Simulation summary

formula, symmetry, method, alloy formation enthalpy from the R-3 parent compounds CdSiO3 and CdGeO3 [meV/atom]
Cd2SiGeO6, R3, DFT-HSE06, 5.064